With HSE06, we obtain for IrTeI (C2/m) a calculated least direct gap of 1.45 eV.

Calculations on RbVF4 (Cmcm) with r2SCAN+U yield a calculated least direct gap of 1.74 eV.

With PBE, we obtain for KBaMoF6 (Cmcm) a calculated least direct gap of 1.49 eV.

Calculations on Li2AgAs (Cmcm) with HSE06 yield a calculated least direct gap of 0.65 eV.

With HSE06, we obtain for AgBiCdO4 (P2/m) a calculated least direct gap of 1.39 eV.

With PBE0, we obtain for SrThF6 (P-6) a calculated least direct gap of 10.08 eV, a density of 5.44 g/cm³ and an energy above competing phases of -4 meV/atom.

With r2SCANh, we obtain for HgSO4 (mercury(II) sulfate) (I4_1/amd) a calculated least direct gap of 3.43 eV, a density of 6.28 g/cm³ and an energy above competing phases of 66 meV/atom. When HgSO4 (orthorhombic, Pmn21) is measured, the density is 6.47 g/cm³ (298 K).

Calculations on NaNpGeO6 (P312) with HSE06 yield a calculated least direct gap of 2.92 eV.

With HSE06, we obtain for LiAlS2 (lithium aluminum disulfide) (Pmc2_1) a calculated least direct gap of 4.43 eV, a density of 2.06 g/cm³ and an energy above competing phases of 11 meV/atom.

Calculations on KBaBiCl6 (Pc) with HSE06 yield a calculated least direct gap of 4.87 eV.

With r2SCAN, we obtain for CsOsO4 (I41/a) a calculated least direct gap of 0.71 eV.

Calculations on IrSbAs (P2_1/c) with HSE06 yield a calculated least direct gap of 1.35 eV.

Calculations on PtGeI6 (R3) with HSE06 yield a calculated least direct gap of 1.36 eV.

With HSE06, we obtain for CaHfF6 (P3) a calculated least direct gap of 9.01 eV.

With r2SCAN+U, we obtain for 4H-barium manganese trioxide (P6_3/mmc) a calculated least direct gap of 2.22 eV.

Calculations on Li4(SO4)S (Ima2) with HSE06 yield a calculated least direct gap of 5.43 eV.

Calculations on SbSeI (antimony selenide iodide) (Pnma) with HSE06 yield a calculated least direct gap of 1.98 eV.

With r2SCAN, we obtain for Na6O(O2)2 (R3m) a calculated least direct gap of 1.86 eV.

With HSE06, we obtain for TlCrSe2 (R3m) a calculated least direct gap of 1.67 eV and a density of 7.26 g/cm³.

With HSE06, we obtain for TlAuF4 (I4/mcm) a calculated least direct gap of 2.67 eV.

Calculations on YAsP4 (P2_1/m) with HSE06 yield a calculated least direct gap of 1.27 eV.

With r2SCANh, we obtain for LiMgP (P4/nmm) a calculated least direct gap of 2.58 eV and a density of 1.88 g/cm³.

With r2SCAN+D4, we obtain for Sb2Te3 (C2/m) a calculated least direct gap of 0.47 eV.

With HSE06, we obtain for AgBa2IO6 (I4/m) a calculated least direct gap of 1.88 eV.